We ran r²SCAN with a full core hole on an O atom (of a hydroxyl; neighbours Zn at 1.99 Å (which has 4 O), Zn at 2.00 Å (5 O), Zn at 2.07 Å (5 O); H at 1.008 Å; 1.01 Å from the defect) at interstitial H (charge +1; as a hydroxyl; nearest metals Zn at 2.4 Å, Zn at 2.5 Å, Zn at 2.5 Å, Zn at 2.6 Å and Zn at 2.8 Å) in amorphous ternary oxide containing gallium and zinc in a mole ratio of 1 to 5 (1 eV broadening, energy scale calibrated to ZnO's measured peak) (remark: not checked against measurements; a learned potential made the glass; includes a lasting rearrangement of the glass) and found that its O K-edge absorption cross section at the 1st of 2 peaks is 0.93 Mb and its oxygen K-edge photoabsorption cross section at peak 2 of 2 is 1.35 Mb.
When Ge on Ga's site near the interface of SiO2 on the polar faces of GaN (3.2 Å into the GaN from interface 1, the Ga face, (0001), of GaN against SiO2) is calculated with HISS (remark: one site in one model; shallow levels aren't counted), the energetically favoured charge state with E_F at the top of the GaN valence band is 1 e and the stable charge q at the GaN conduction-band edge Fermi level position is 0.00 e.
When atomic H adsorbed on Al-terminated RuAl(100) precovered with 3.1 (Cp) per nm² (1.61 nm² cell) is calculated with optB88-vdW//rev-vdW-DF2 (remark: the same calculation in rev-vdW-DF2 missed its lab check on clean surfaces), the formation energy with H2(g) as the reference state is -0.33 eV.
We ran r²SCAN on boron in an interstitial position in vanadium disilicide [P6222, hexagonal] (remark: not checked against measurements) and found that its formation energy relative to the most stable B site in the extreme Si-rich limit, where a native defect has zero formation energy is 0.45 eV.
When one added water molecule, intact or split into two hydroxyls, in amorphous In-Ga oxide (In:Ga = 1:5) (mean over sites beside voids) is calculated with HSE06 (remark: a learned potential made the glass; not checked against measurements, and a related check on crystals missed), the ΔE(molecule → 2 OH) is -0.38 eV.
When an ordered monolayer of the carboxylic acid C13H23F3O2 (R-COOH → RCOO* + H*, R = 12,12,12-trifluorododecyl, H* on a surface anion) on pristine m-ZrO2(-111) is calculated with BEEF-vdW on rev-vdW-DF2 geometries (remark: this kind of calculation missed its lab check), the more stable of the coverages 2.25 and 4.51 by energy per molecule is 2.25 molecules/nm².
When a Ga atom (bonded to 4 O; 3.63 Å from the defect) at an O vacancy holding one H (charge -1; as H on metal; the missing O was bonded to 2 In, 1 Ga and 1 Zn; nearest metals Ga at 1.6 Å, In at 2.1 Å, In at 2.2 Å, Zn at 2.9 Å and Zn at 3.0 Å) in amorphous In-Ga-Zn-O (In:Ga:Zn = 3:2:1) is calculated with r²SCAN (remark: not checked against measurements; a learned potential made the glass; it may ionize in a larger cell; metals trap two of the electrons, and in HSE06 such forms are almost never as stable as charge +1; without the cell's charged background, about 0.2 eV higher per unit of positive charge; with the core hole its sign may differ), the Ga 1s BE shift (initial state only) vs. mean Ga BE of the defect-free film is -0.55 eV and the initial-state Ga 1s core-level binding energy shift relative to the same atom in the defect-free structure is -0.02 eV.
We ran DD-r²SCAN on a substitutional silicon impurity at the indium site next to a phosphorus-on-indium antisite defect in zinc blende indium phosphide (in its lowest form at each charge) and found that its relaxation volume at charge +2, Fermi level at the top of the valence band is -23.8 Å3, its trace of the relaxation volume tensor for q = +2, E_F at the CBM is 4.3 Å3, its lower bound over defect orientations of the formation energy change per unit tensile biaxial strain in the (001) plane, charge +2, Fermi level at VBM is 65 meV/%, its maximum dE_f/dε over defect orientations for biaxial tensile strain in the (001) plane, q = +2, E_F at the VBM is 111 meV/%, its strain derivative of the defect formation energy for uniaxial stress along [110] (tensile strain positive), charge state +2, E_F at the VBM, minimum over defect orientations is -13 meV/% and its maximum strain derivative of the defect formation energy over orientations, uniaxial tension along [110], charge state +2, Fermi level at the VBM is 81 meV/%.
We ran HSE06 on a substitutional vanadium impurity at the gallium site in β-gallium oxide (charge 0, spin 1, on the Ga site with 6 O at a mean 2.00 Å, about Cs symmetry, nucleus: Ga with 4 O at 1.83 to 1.86 Å, 3.43 Å from the atom with the most spin, mean of 2 alike) (remark: the isotropic part lacks core polarization) and found that its ⁶⁹Ga A-tensor eigenvalue of least magnitude is 5.49 MHz, its intermediate-magnitude principal value of the ⁶⁹Ga hyperfine tensor is 5.57 MHz and its ⁶⁹Ga A-tensor eigenvalue of largest magnitude is 7.37 MHz.
When a Zn atom (bonded to 4 O; 3.10 Å from the defect) at an O vacancy with two H 2.7 and 4.2 Å away (charge +2; as one H on metal and a hydroxyl; the missing O was bonded to 3 Ga; the metals nearest to the vacant site are Ga at 2.0 Å, Ga at 2.1 Å, Ga at 2.4 Å, Ga at 2.8 Å and Ga at 3.4 Å) in amorphous ternary oxide containing gallium and zinc in a mole ratio of 5 to 1 is calculated with LAK on r²SCAN geometries (remark: such values missed their lab check; a learned potential made the glass), the ⁶⁷Zn NMR quadrupolar coupling parameter C_Q is -12.2 MHz.
We ran HSE06 on a substitutional hafnium impurity at the magnesium site in magnesium oxide [Fm-3m, cubic] (charge +1, spin 1/2, about D4h symmetry, nucleus: Hf with 6 O at 2.08 to 2.17 Å, part of the defect and with the most spin) (remark: hardly checked against measurements for such a metal; the orbital term is left out, and may be large; the isotropic part lacks core polarization) and found that its Hf-177 isotropic HFCC is -102 MHz and its axial part (A∥ − A_iso)/2 of the ¹⁷⁷Hf hyperfine tensor is -18.1 MHz.
We ran HSE06 on nitrogen in an interstitial position in IGZO [P2/m, monoclinic] (Ga and Zn ordered in rows, charge 0, spin 1/2, about Cs symmetry, nucleus: Zn with 4 O at 1.96 to 1.99 Å, 3.22 Å from the atom with the most spin, mean of 2 alike) and found that its quadrupole coupling constant of ⁶⁷Zn is 9.89 MHz, its η_EFG is 0.41, its Voronoi spin population of the atom is 0.001 electrons and its atomic d spin population ρ_d (PAW sphere) is 0.001 electrons.
When the reaction Ta-O-H* + LaCp3 → Ta-O-La(C5H5)2* + CpH (next cycle's ligand exchange; following O-H* + TaCl5 → O-TaCl4* + HCl and then O-TaCl4* + H2O → O-TaCl3(OH)* + HCl and then O-TaCl3(OH)* + H2O → O-TaCl2(OH)2* + HCl and then O-TaCl2(OH)2* + H2O → O-TaCl(OH)3* + HCl and then O-TaCl(OH)3* + H2O → O-Ta(OH)4* + HCl; the grafted Ta is bonded to one O and one OH of the surface) on SiO2(101) (α-cristobalite, 4.9 single silanols/nm²) (1.63 nm² cell) is calculated with transition-state theory on HSE06-D3(BJ)//r²SCAN+rVV10 (remark: r2SCAN+rVV10 missed its lab check on barriers; the products lie above the transition state), the log10(k/s⁻¹) from the adsorbed state at 100 °C is 9.0, the log10(k/s⁻¹) from the adsorbed state at 200 °C is 9.7, the log10(k/s⁻¹) from the adsorbed state at 300 °C is 10.1 and the log10(k/s⁻¹) from the adsorbed state at 400 °C is 10.4.
We ran r²SCAN ΔSCF on r²SCAN+rVV10 geometries on a C atom (in C4H10AlO; bonded to 3 H and Al) of the adsorbed product of the step AlMe2(OiPr) → AlMe(OiPr)* + Me* on bare β-Si3N4(0001) (coverage 0.67 per nm²) (remark: its lab check passed, but had no case like this; the surface is metastable, as it has a lower form; the product may have lower forms) and found that its C 1s core ionization energy (relative to the vacuum level of the surface with no adsorbate, calibrated using one experimental peak) is 288.88 eV.
We ran RPBE on rescaled r²SCAN geometries on Br bound to the Ta vacancy in tantalum carbide [Fm-3m, cubic] (Br next to 5 Ta and 9 C, host C displaced off the lattice sites, including the vacancy's formation, Br taken from Br2 gas, removed Ta referred to the pure element) (remark: not checked against measurements) and found that its solution energy without ZPE correction is 8.98 eV and its E_sol incl. r2SCAN ZPE is 9.02 eV.
We ran RPBE//rev-vdW-DF2 on the reaction Sc(Me-amd)Cp2* → Sc(CH3NC(CH3)NCH2)Cp2* + H* on Al/Sc-terminated Al3Sc(111) precovered with 3.4 C2H5 per nm² (2.03 nm² cell, Me-amd: N,N'-dimethylacetamidinate) and found that its TS energy vs. gas-phase reactant is 2.24 eV.